DFT results

Task: estimate the PBE0-D3(BJ)//ωB97X-D3(BJ) result for the gas-phase electron-impact dissociative ionization e + PO(OH) → PO⁺ + OH + 2e (remark: not checked against measurements).
Answer: thermochemical threshold energy at 0 K 13.25 eV

Task: estimate the HSE06-D3(BJ)//r²SCAN+rVV10 result for the reaction O-Zr(C5H5)(NMe2)2* + O3 → O-Zr(NMe2)2(C5H5O3)* (oxidant's insertion; following O-H* + ZrCp(NMe2)3 → O-Zr(C5H5)(NMe2)2* + HNMe2; the grafted Zr is bonded to two O of the surface) on monoclinic ZrO2(-111) with a bridging hydroxyl coverage of 4.5 OH/nm² (surface supercell of 1.33 nm²) (remark: not checked against measurements; an electron probably moves on adsorption; the surface has already gained unpaired spins).
Answer: adsorption energy before reaction (negative if bound) -1.13 eV

Task: estimate the PBE0-D3(BJ) result for the gas-phase reaction Sc(Me-amd)3 → Sc(Me-amd)2 + Me-amd (Me-amd: N,N'-dimethylacetamidinato).
Answer: shortest Sc-N distance to the leaving ligand in the reactant 2.183 Å, longest Sc-N distance to the leaving ligand in the reactant 2.194 Å, total Wiberg-Mayer bond order to the leaving ligand 0.85, Bader charge on the leaving ligand in the reactant -0.70 e and electronic dissociation energy to unrelaxed fragments 501 kJ/mol

Q: What does rev-vdW-DF2 give for the reaction (CH3)3CNH2* → (CH3)3CNH* + H* on Mo/N-terminated β-Mo2N(001) (remark: not checked against measurements)?
A: The reaction energy (each species adsorbed separately) is -0.25 eV.

Task: estimate the transition-state theory on r²SCAN-D4//PBE0-D3(BJ) result for the gas-phase reaction AlHMe2 + H2O → AlMe2(OH) + H2 (remark: not checked against measurements; the reactants first form a complex; the barrier from the reactants' complex may be much higher; at the collision or kT/h limit).
Answer: log10 of the rate per molecule in s⁻¹ under 100 Pa of the co-reactant (200 °C) 7.0

Task: estimate the HSE result for a F-on-O substitution complexed with a C-on-O substitution in monoclinic HfO2 (#14) (charge 0, spin 1/2, on the O site with 4 Hf at a mean 2.20 Å and the O site with 3 Hf at a mean 2.08 Å, about C1 symmetry, nucleus: C with 4 Hf at 2.18 to 2.24 Å, part of the defect and with the most spin) (remark: this charge is never the stable one).
Answer: isotropic ¹³C hyperfine coupling a 20.7 MHz, axial ¹³C hyperfine coupling b (A∥ = a + 2b) 58.0 MHz, net spin on the atom (in its Voronoi cell) 0.683 electrons, net s spin on the atom (in its PAW sphere) 0.014 electrons and net p spin on the atom (in its PAW sphere) 0.335 electrons

Task: estimate the r²SCAN-D4//ωB97X-D3(BJ) result for the gas-phase dissociative electron attachment e⁻ + CoCp(CO)2 → Co(CO)2⁻ + Cp (remark: not checked against measurements; the double hybrid and the other functionals disagree; a ground state's spin is unsure).
Answer: thermochemical threshold energy at 0 K 2.74 eV

Task: estimate the r²SCAN ΔSCF result for an interstitial H atom complexed with a F-on-O substitution in MgO (#225) (charge 0, atom: F with 3 Mg at 1.89 Å, part of the defect) (remark: such values missed their lab check, which had only other elements).
Answer: core-level F 1s binding-energy shift (relative to F on O's site at charge +1) -2.02 eV, initial-state part of the F 1s shift (relative to F on O's site at charge +1) -2.36 eV and final-state (screening) part of the F 1s shift (relative to F on O's site at charge +1) 0.34 eV

Q: What does transition-state theory on optB88-vdW//r²SCAN+rVV10 give for the reaction Ru(tmm)(CO)3 → Ru(tmm)(CO)2* + CO* (Ru(tmm)(CO)3 = tricarbonyl(trimethylenemethane)ruthenium) on clean platinum (111) surface (surface cell area 1.07 nm², p = 10 Pa) (remark: r2SCAN+rVV10 missed its lab check on sticking probabilities; its electronic state is in doubt; the adsorbed molecule has a nearly broken bond)?
A: The log10 of the rate constant of the reaction from the adsorbed state in s⁻¹ (250 °C) is 10.5.

Q: What does rev-vdW-DF2//r²SCAN+rVV10 give for the reaction O-H* + Ru(tmm)(CO)3 → O-Ru(CO)3(tmm·H)* (Ru(tmm)(CO)3 = tricarbonyl(trimethylenemethane)ruthenium) at a full inhibitor layer of trimethoxy(propyl)silane (bound by Si(nPr)(OMe)3 + H* → SiC5H13O2* + CH4O; 1.8 per nm²), less one molecule per cell, on TiN(111) ending in a complete oxygen layer at the would-be nitrogen sites, with every third O atom bonded to H (supercell area of 1.62 nm²) (remark: not checked against measurements; from a constrained structure, not a true saddle)?
A: The transition-state energy (relative to the separated reactants) is -0.22 eV, the activation barrier (from the adsorbed state) is 0.46 eV and the shift of the transition-state energy by the inhibitor (inhibited less uninhibited surface, each at its best site) is -1.15 eV.

Q: What does transition-state theory on rev-vdW-DF2//r²SCAN+rVV10 give for Mo(CO)6 adsorbed on a-Si3N4 with 4.3 F/nm² and 4.3 NH/nm² (surface cell area 1.16 nm², p = 10 Pa) (remark: not checked against measurements; one patch of a glass that a learned potential made; the slab has a lower form)?
A: The log10 of the equilibrium fractional coverage by the intact molecule, ignoring reactions (250 °C) is -9.0.

Task: estimate the r²SCAN result for an interstitial H atom complexed with a C-on-N substitution in w-AlN (charge-state-specific ground-state geometry) (remark: not checked against measurements).
Answer: lowest principal value of the elastic dipole (positive if it expands the crystal) (charge +1, Fermi level at the valence band top) 3.0 eV, middle principal value of the elastic dipole (positive if it expands the crystal) (charge +1, Fermi level at the valence band top) 8.3 eV and highest principal value of the elastic dipole (positive if it expands the crystal) (charge +1, Fermi level at the valence band top) 10.1 eV

Q: What does CCSD(T)//ωB97X-D3(BJ) give for dissociative electron capture by gaseous GaCl3(PH3) to form atomic chlorine and GaCl2(PH3)⁻ (a loose cluster of fragments) (remark: not checked against measurements)?
A: The thermochemical threshold energy at 0 K is 1.62 eV.

Q: What does optB88-vdW//rev-vdW-DF2 give for the reaction RuO(acac)* → RuO* + acac* on Ru(0001) (acac: acetylacetonate) (remark: the same calculation in rev-vdW-DF2 missed its lab check; close to its periodic image, so may depend on the cell's size; the barrier may be too low, as DFT didn't follow the whole path)?
A: The activation barrier from the adsorbed reactant is 0.77 eV.

Q: What does HSE give for a Cl-on-As substitution in cubic BAs?
A: The highest stable charge is 2 e and the lowest stable charge is 0.00 e.

Task: estimate the r²SCAN-D4//ωB97X-D3(BJ) result for the gas-phase dissociative ionization e⁻ + SnF2Cl2 → SnF2Cl⁺ + Cl + 2 e⁻ (remark: not checked against measurements).
Answer: thermochemical threshold energy at 0 K 13.10 eV

Task: estimate the r²SCAN result for Cr_i diffusion in CuAu-I ordered InGaAs2 (#115) (an ordered alloy, path: the lowest for long-range travel within one plane, charge +1) (remark: not checked against measurements).
Answer: migration barrier 0.37 eV

Task: estimate the transition-state theory with Eckart tunneling on ωB97M-V//ωB97X-D3(BJ) result for the gas-phase conversion of SiCl4 to SiCl3OOH via protonolysis by H2O2 with release of HCl (remark: this method missed its lab check on rates).
Answer: log10 of the reaction probability per collision (100 °C, high-pressure limit) -18.6, log10 of the reaction probability per collision (200 °C, high-pressure limit) -15.7, log10 of the reaction probability per collision (300 °C, high-pressure limit) -13.7 and log10 of the reaction probability per collision (400 °C, high-pressure limit) -12.3

Q: What does PBEsol on HSE06 geometries give for a Fe-on-Hf substitution in HfZrO4 (#7) (polar orthorhombic phase, Hf and Zr in alternate (001) planes, charge -1, spin 5/2, about C1 symmetry, nucleus: Zr with 7 O at 2.02 to 2.29 Å, 3.59 Å from the atom with the most spin) (remark: hardly checked against measurements for such a metal; the isotropic part lacks core polarization)?
A: The axial ⁹¹Zr hyperfine coupling b (A∥ = a + 2b) is -0.39 MHz.

Q: What does r²SCAN+rVV10 give for single Li atom on freestanding 1H-WSe2 monolayer with one Se vacancy in the top Se layer (in its adsorbed configuration, reached from the upper face) (remark: this method missed its lab check)?
A: The height above the sheet's mid-plane is 2.35 Å.

Q: What does ωB97M-V//ωB97X-D3(BJ) give for POI → PI + O (gas phase) (remark: not checked against measurements)?
A: The bond dissociation energy at 0 K is 6.36 eV.

Q: What does optB88-vdW//rev-vdW-DF2 give for surface decomposition of SiHI2* to SiHI* + I* on the Si termination of NiSi2(111) (remark: the same calculation in rev-vdW-DF2 missed its lab check)?
A: The activation barrier from the adsorbed reactant is 0.59 eV.

Task: estimate the r²SCAN result for Cl on As's site in zinc-blende GaAs (F-43m) (charge 0).
Answer: Bader charge of Ga (one atom 4.4 Å from the defect's centre) 0.66 e and Bader charge of As (mean over 2 atoms 4.8 Å from the defect's centre) -0.67 e

Q: What does transition-state theory on rev-vdW-DF2//r²SCAN+rVV10 give for the reaction Hf(NMe2)4 → C8H23HfN4* + H* (by C-H scission; Hf(NMe2)4 = tetrakis(dimethylamido)hafnium) at a full inhibitor layer of CF3COOH (bound by CF3COOH → C2OF3* + O* + ½ H2; 3.4 per nm²), less one molecule per cell, on clean tungsten (110) surface (surface cell area 1.48 nm², p = 10 Pa) (remark: not checked against measurements; a product has no bond to the surface, and might desorb; with estimated vibrations)?
A: The log10 of the reverse rate constant in s⁻¹ (250 °C) is 6.9.